Computed values

rev-vdW-DF2 gives the band of the antisymmetric Si-H stretch of SiH3 bonded to Ge (2 modes per cell) at the reacting site after the step SiH3CH3(g) → SiH3* + CH3* (at neighbouring atoms of two dimers in one row (bare Ge and bare Ge)) on Si(001)-2×1 with adsorbed H on all spectator sites (supercell cross-section 2.4 nm²) (remark: not checked against measurements; the product may have lower forms) an IR band intensity per simulation cell (electric field along the surface normal) of 7.1 km/mol.

r²SCAN+rVV10 predicts that the band of the Si-O stretch of OH bonded to Si (mixed with the motion of the slab's own bonds; 2 modes per cell) at the reacting site after the step O-MoCl4* + H2O → O-MoCl3(OH)* + HCl (earlier: MoCl5 binds at O-H and loses Cl as HCl) on α-cristobalite SiO2(101) with 4.9 single silanols per nm² (1.6 nm² cell) (remark: not checked against measurements; the product may have lower forms) has an IR band intensity per simulation cell (electric field along the surface normal) of 42 km/mol.